Calculated properties

| Compound | Symmetry | Case | Method | Average electron effective mass [m0] |
|---|---|---|---|---|
| CdO₂Sn | P4mm | using the SnZnO₂ cell parameters | r2SCAN+rVV10 | 0.34 |
| ScInAl2As4 | P3m1 | - | LDA | 0.92 |
| O₅TaV | P2₁/m | - | r2SCAN | 2.82 |
| Ga₂LaO₆Y | P4/mmm | - | TPSS | 0.53 |
| GaInO₆Sc₂ | R3 | - | PW91 | 0.43 |
| AlB₅N₆ | P6̄2m | -4.5% axial strain in the [11̄00] direction | PBE+D3(BJ) | 0.68 |
| Hg₂S₃SeZn₂ | P3m1 | - | LAK | 0.11 |
| CdZnSSe | Cm | - | LDA | 0.10 |